Simulation summary

Calculations on HfNi12Ga3 (space group P4/mmm) (-1% biaxial strain in the (001) plane) with PET-OMat-S (machine-learned potential) yield a volume per atom of 12 Å3/atom.

Calculations on InGa3Al2N6 (space group Cm) (+2% biaxial strain in the (001) plane, other dimensions held) with mBJ (remark: doubtful) yield a directionally averaged hole effective mass (harmonic mean) of 0.809 m_e.

With PET-MAD-S 1.6 (machine-learned potential), we obtain for Hf2Ni2Al (space group P4/mbm) (+0.8% biaxial strain in the (001) plane) a volume per atom of 16 Å3/atom.

With MACE-MPA-0 (machine-learned potential), we obtain for Mg2Zn3O5 (space group Imm2) a formation energy from the elements of -2.0 eV/atom.

With r²SCAN, we obtain for NaCl-type vanadium monoxide (remark: without LO-TO splitting) a highest Γ-point phonon frequency of 312 cm⁻¹.

With GW (G0W0@PBE), we obtain for B1 magnesium selenide (-1.2% biaxial strain in the (111) plane) a computed electronic band gap of 2.9 eV. In experiments on unstrained MgSe (zincblende, F-43m), the band gap is 4.0 eV.

With r²SCAN, we obtain for NaCaVO4 (space group Cmcm) a highest spin moment of any atom of 0.000 Bohr magnetons.

With TPSS, we obtain for NiO (space group Fm-3m) (-0.75% biaxial strain in the (001) plane) (remark: not the ground state) a computed electronic band gap of 0.0 eV. Measurements on unstrained NiO (rock-salt, Fm-3m) find a band gap of 4.0 eV (approximate, gap for the d states).

With PET-OMat-S (machine-learned potential), we obtain for In2AsSb (space group P-4m2) a min. optical phonon freq. at Γ (imag. as negative) of 43.35 cm⁻¹.

With vdW-DF2, we obtain for InGa3O6 (space group Cm) (-2% uniaxial strain along [100]) (remark: doubtful) a directionally averaged hole effective mass (harmonic mean) of 3.528 m_e.

With PW91, we obtain for CuPt-ordered InAlP2 (space group R3m) (-3.6% biaxial strain in the (0001) plane, other dimensions held) an effective mass of electrons of 0.31 m_e.

With PBE, we obtain for HfZrO4 (HZO) (space group P-4m2) (+2.4% biaxial strain in the (001) plane) an out-of-plane strain ε⊥ for the (001) orientation of -0.843 %.

With PET-MAD-S 1.6 (machine-learned potential), we obtain for Ga5AlN4As2 (space group P3m1) a volume per atom of 15 Å3/atom.

With PBE, we obtain for a two-dimensional (2D) nanosheet of Zr2HfSnTe8 (+0.8% biaxial strain in its plane) (remark: doubtful) a density of states within about 0.2 eV of the Fermi energy of 0.320 states/eV per atom.

Calculations on chalcopyrite cadmium silicon arsenide (+1.5% biaxial strain in the (001) plane) with PBE+D3(BJ) yield a volume per atom of 24 Å3/atom.

With PBEsol, we obtain for Ba2Zr2Ti3O12 (space group R-3) (+4.5% uniaxial strain along [11-20]) a volume per atom of 13 Å3/atom.